Simulation summary

Compound, Symmetry, Theory, Result
rhombohedral ZrSr2TeO6, "R-3, No. 148", "r2SCAN with independent particles and HSE06's gap, at long wavelengths", long-wave birefringence by independent particles 0.023; long-wave refractive index by independent particles 2.25
orthorhombic ZrScGeAs, "Cmcm, No. 63", PET-OMAD, rise of pressure for each kelvin at fixed volume and 300 K by a learned potential 3.15 MPa/K